First-principles data

According to r2SCAN, Mg substituting for Ga near the interface of Al2O3 on Al0.25Ga0.75N(0001) (3.5 Å into the Al0.25Ga0.75N from interface 1, the Ga face, (0001), of Al0.25Ga0.75N against Al2O3) (remark: one site in one model; shallow levels aren't counted) has a stable charge state q at EF = EV (Al0.25Ga0.75N) of 0.00 e and a stable charge q at the Al0.25Ga0.75N conduction-band edge Fermi level position of -1 e.